| Compound | Case | Method | Remark | Result |
|---|---|---|---|---|
| CdO | sheet, on the lattice of SnO | HSE06 | - | calculated energy gap 1.63 eV |
| B1 ScSe | +1.6% uniaxial strain along [111] | r2SCAN | without LO-TO splitting | maximum zone-center phonon frequency (no LO-TO splitting) 236 cm⁻¹ |